PET-OMAD-S (machine-learned potential) run on Sn2Ge3Se5 (Immm) finished: volume = 23.4 Å³/atom
LDA run on HfCuSiAs (P4/nmm, no. 129) finished: volume = 15.2 Å³/atom